In2ScAlO6 (Cm, no. 8) by DFT-PBE (remark: doubtful) => directional harmonic mean hole mass ⟨1/mh*⟩⁻¹ 3.342 m0
Bi3SbS2Te4 (Cm) by r2SCAN+D3(BJ) => directional harmonic mean hole mass ⟨1/mh*⟩⁻¹ 0.190 m0
ordered KLi4Ta0.5Nb0.5O5 (P1, no. 1) by vdW-DF2 (remark: doubtful) => directional harmonic mean hole mass ⟨1/mh*⟩⁻¹ 2.683 m0
Mg2GeSiN4 (Pc) by DFT (LDA) => directional harmonic mean hole mass ⟨1/mh*⟩⁻¹ 1.514 m0
BiSb3Te6 (Pm, no. 6) by DFT-r2SCAN (remark: doubtful: the gap is so narrow that the bands may be inverted) => directional harmonic mean hole mass ⟨1/mh*⟩⁻¹ 0.053 m0
K2BiSbO6 (R3) by PBEsol+D3 (remark: doubtful) => directional harmonic mean hole mass ⟨1/mh*⟩⁻¹ 4.463 m0
ordered Ba0.25Sr0.75S (Pm-3m, no. 221) by DFT-PBE => directional harmonic mean hole mass ⟨1/mh*⟩⁻¹ 0.545 m0, VRH shear modulus G 29.80 GPa, VRH-averaged elastic modulus E 73.66 GPa, largest normal-mode wavenumber at the simulation cell's Brillouin-zone center 221.8 cm⁻¹, mixing enthalpy with respect to Fm-3m SrS and Fm-3m BaS 29.03 meV/atom, νH 0.236
ordered AlAs0.75P0.25 (P-43m, no. 215) by DFT-PBEsol => directional harmonic mean hole mass ⟨1/mh*⟩⁻¹ 0.246 m0
La2HfZrO7 (Imma, no. 74) by DFT-r2SCAN => directional harmonic mean hole mass ⟨1/mh*⟩⁻¹ 0.835 m0, VRH shear modulus G 91.89 GPa, VRH-averaged elastic modulus E 234.1 GPa, largest normal-mode wavenumber at the simulation cell's Brillouin-zone center 753.1 cm⁻¹, mixing enthalpy with respect to Fd-3m La2Zr2O7 and Fd-3m La2Hf2O7 0.142 meV/atom, νH 0.274
tetragonal SrSnO3 by rSCAN (remark: doubtful) => directional harmonic mean hole mass ⟨1/mh*⟩⁻¹ 1.815 m0
Sr2ZrSnO6 (I4/m, no. 87) by DFT-r2SCAN (remark: doubtful) => directional harmonic mean hole mass ⟨1/mh*⟩⁻¹ 2.265 m0
ordered W0.5Mo0.5Te2 (Pmmn, no. 59) by rev-vdW-DF2 (remark: doubtful) => directional harmonic mean hole mass ⟨1/mh*⟩⁻¹ 1.487 m0